DFT results

interstitial fluorine in amorphous InGaZnO4, charge -1, as a fluoride ion, with F bonded to In at 2.12 Å, In at 2.12 Å by r2SCAN (remark: a learned potential made the glass) → highest local vibrational mode frequency of the defect (harmonic, frozen host) 457 cm^-1, Bader charge on that F atom -0.80 e
baddeleyite-type HfO2, indium atom occupying a hafnium lattice site, net spin 1 μB at charge 0 and 0 μB at charge -1 by HSE06 (remark: the same atoms are lower as another defect; such barriers missed their lab check, and real ones can be far lower) → classical e⁻ capture barrier (CCD curve crossing, q_initial = 0) 1.58 eV
Mo_5/ML-WSe2 (ML = monolayer), lowest form found, unreacted with the surface by rev-vdW-DF2 (remark: the same calculation in r2SCAN+rVV10 missed its lab check; rests on an intact structure that is metastable against reacting with the surface) → adatom detachment energy (one atom, final state an isolated adatom) 4.27 eV, dissociation energy into adsorbed 3-atom and 2-atom clusters 4.28 eV
the gas-phase dissociation RuH2(PF3)4 → RuH(PF3)4 + H by PBE0-D3(BJ)//ωB97X-D3(BJ) (remark: not checked against measurements) → bond dissociation energy at 0 K 3.06 eV
a Si dangling bond (backed by three O) near the interface of SiO2 on Si0.75Ge0.25(001) strained to Si, 3.6 Å into the amorphous SiO2 from interface 2, total charge 0, reaction: Si-H + HF → Si-F + H2 by r2SCAN (remark: one path at one site in one model; not checked against measurements) → ETS − EIS 1.62 eV
aqueous [Hf(C4H3O6)(OH)(H2O)3], capped octahedral, singlet, ligand bound by 1 alcohol O and 2 carboxyl O, protonated at alcohol O; ligand, in any protonation state: L-tartrate by ωB97M-V/SMD//B3LYP-D4 with no outer waters → E(HOMO) -9.598 eV, energy of the lowest unoccupied molecular orbital (which may be diffuse) 0.543 eV, ΔE_solv (continuum model) -331.2 kJ/mol, dipole magnitude 25.60 D
initially unpassivated ruthenium (0001) surface with oxygen adsorbed to an areal density of 7.9 atoms/nm², removal of one surface atom as RuO3(g), 0.76 nm² cell by rev-vdW-DF2//r2SCAN+rVV10 (remark: not checked against measurements; an upper bound) → removal energy of the most easily removed site found, with surface species providing any ligands 8.24 eV
NaLuPd6O8 (No. 200), r2SCAN structure by r2SCAN + spin-orbit coupling + Boltzmann transport with a constant mean free path (remark: the same calculation in r2SCAN missed its lab check; it has a gap, or nearly one, in some functional, so may be no metal) → Hall carrier density at 295 K from the absolute value of the average Hall coefficient 1.12 ×10²² cm⁻³, Hall mobility per nm of mean free path at 295 K 0.530 cm2/V·s
isolated neutral He–Cr diatomic system, lowest electronic state found, head-on collision, by centre-of-mass energy by scalar-relativistic CCSD(T) (remark: not checked against measurements) → distance of closest approach at 1 eV 1.651 Å, distance of closest approach at 3 eV 1.339 Å, distance of closest approach at 10 eV 1.049 Å, distance of closest approach at 30 eV 0.803 Å, distance of closest approach at 100 eV 0.543 Å, distance of closest approach at 300 eV 0.3659 Å
SiH2(NMe2)2 adsorbed on bare cubic TaN(100), distorted, coverage 0.65 per nm², intact by r2SCAN+rVV10 (remark: this method missed its lab check; the thin slab distorts; the surface is metastable, as it has a lower form) → ΔE_ads (negative means binding) -3.10 eV
bare RuAl(110), F atom (bonded to Si, and to Al of the surface; one of 2 alike) of intact adsorbed SiF4, coverage 1.00 per nm² by RPBE ΔSCF on r2SCAN+rVV10 geometries (remark: not checked against measurements; partly dissociated, with a bond stretched by over 18%; at best metastable, as a reacted form is lower) → ΔBE(F 1s) vs. F bonded to Si in SiF4(g) (adsorbate-free surface work function Φ added) -5.02 eV
(0001) surface of β-Si3N4 covered with 6.0 F/nm² and 6.0 NH/nm², top Si atom (originally bonded to 3 N and 1 F) carrying 1 H (the surface has 1 F fewer), 1.50 nm² cell by r2SCAN+rVV10 → Bader charge on Si 3.13 e, outward shift of the Si atom 0.03 Å, shortest surface bond of the Si atom 1.71 Å, number of bonds still linking the Si atom to the surface 3